At the r²SCAN level, TiZrSc<sub>3</sub> (Amm2, #38) (remark: metallic, and in good metals electrons carry most of the heat) shows a K/μ of 1.78, a longitudinal sound velocity of 5.44 km/s, a shear sound velocity of 3.08 km/s, a Debye sound velocity v<sub>D</sub> of 3.43 km/s, a Debye temp. of 359 K and a minimum lattice contribution to the thermal conductivity of 0.80 W/(m K).